Simulation summary

| Compound | Symmetry | Case | Functional | Mass-weighted displacement ΔQ between the charge states (0/-1) [amu^½ Å] | Largest displacement of an atom between the charge states (0/-1) [Å] |
|---|---|---|---|---|---|
| 2H-aluminum nitride | - | gallium-vacancy pair (Ga_Al–v_N), spin-polarized, total moment 1 μB at charge state 0 and 0 μB at charge state -1, not the lowest-energy structure but a metastable one at charge state 0 | DD-r2SCAN | 1.56 | 0.12 |
| diamond cubic silicon | Fd-3m, No. 227 | carbon-nitrogen pair (C_Si–N_i), overall spin moment 1 μB when the defect charge is 0, 0 μB when it is -1 | DD-r2SCAN | 1.22 | 0.17 |